Computed values

AM05 gives the (100) surface of rubidium palladium hydride (Rb2PdH4) in P42/mnm (film thickness 11.6 Å) an E_vac − E_VBM of 4.13 eV.

HSE06 hybrid DFT predicts that sulfur-site chlorine (site 1 of 2) in HgZn5S4Te2 in R3 (1 out of 8) (remark: doubtful) has a calculated largest spacing between adjacent energy levels near the Fermi level of 0.662 eV.

PET-OMat-S (machine-learned potential) gives a neutral vacant silicon site (site 3 of 3) in SnGe12Si3 in Pm (supercell size: 32 atoms, reference: pure elements) a defect formation energy of 1.20 eV.

SevenNet-0 (machine-learned potential) gives rubidium silver mercury selenide (RbAgHgSe2) in C2/m (remark: doubtful: it relaxed to a cell whose proportions differ from the given one's by over 8%) a polycrystalline shear modulus in the Voigt-Reuss-Hill approximation of 5.92 GPa, a Young's modulus (Voigt–Reuss–Hill average) of 16.03 GPa, a polycrystalline Poisson's ratio ν (Hill average) of 0.354, an isotropic aggregate V_P of 2.163 km s⁻¹, a S-wave velocity of the polycrystalline material of 1.028 km s⁻¹ and a Θ_D (elastic) of 107.7 K.